First-principles data

surface decomposition of CO<sub>2</sub>* to CO* + O* on the Si termination of Mo<sub>3</sub>Si(110) by harmonic transition-state theory on RPBE//rev-vdW-DF2 → log10 of the backward rate constant in site⁻¹ s⁻¹ at 300 °C and unit coverages 0.3, log10 of the reactive sticking coefficient at 300 °C -7.8
oxidative addition reaction Ru(CH<sub>2</sub>CHCHCH<sub>2</sub>)(CO)<sub>2</sub> + H<sub>2</sub> → RuH<sub>2</sub>(CH<sub>2</sub>CHCHCH<sub>2</sub>)(CO)<sub>2</sub> in the gas phase by CCSD(T)//ωB97X-D3(BJ) (remark: the same calculation in ωB97M-V missed its lab check on transition metals' reaction enthalpies; a species has a lower, rearranged form) → H(products) − H(reactants) at 298 K -33.4 kJ mol⁻¹
hydroxylated monoclinic ZrO<sub>2</sub>(-111) facet bearing 4.5 bridging OH groups per square nanometer, reaction O-H* + MoCl5 → O-MoCl4* + HCl at a full inhibitor layer of (dimethylamino)trimethylsilane (bound by SiMe3(NMe2) + H* → SiC3H9* + C2H7N; 3.0 per nm²), less one molecule per cell,, 1.33 nm² supercell by rev-vdW-DF2//r2SCAN+rVV10 (remark: not checked against measurements; from a constrained structure, not a true saddle) → E<sub>TS</sub> − E(separated reactants) -1.34 eV, activation barrier from the adsorbed state 0.33 eV, change in transition-state energy due to the inhibitor (inhibited − uninhibited, most favorable site on each) 0.36 eV
amorphous organosilicate dielectric (SiCOH) averaging 0.33 methyl groups per silicon atom (simulated as Si<sub>30</sub>C<sub>10</sub>O<sub>55</sub>H<sub>30</sub>), reaction Si-O + H2O → Si-OH + H-O of one molecule with one Si-O bond, initial state with the molecule next to one 1.62 Å bond chosen for a low-lying TS, where the attacked Si has 4 O neighbors and the leaving O has 2 Si, at 122° to that bond by r2SCAN+rVV10 (remark: the glass is a bond-switching model) → interatomic distance from the attacked Si center to the leaving-group O 1.62 Å, separation between the Si under attack and the incoming molecule's O 5.65 Å, O(molecule)–H(transferred) distance 0.97 Å, O···H distance (leaving atom to transferred atom) 4.43 Å